Within r2SCAN+rVV10, α-BaHfO8P2 is found to have a modulus of rigidity (G) of 39 GPa and a tensile modulus of 98 GPa.
hexagonal F6MnRb2 was studied in r2SCAN+U, where its modulus of rigidity (G) equals 13 GPa and its tensile modulus equals 32 GPa.
monoclinic Al4W (space group Cm, No. 8) was studied in r²SCAN, where its modulus of rigidity (G) equals 84 GPa and its tensile modulus equals 207 GPa.
Within r2SCAN+rVV10, MgHgF4 (space group P21/c) is found to have a modulus of rigidity (G) of 33 GPa and a tensile modulus of 88 GPa.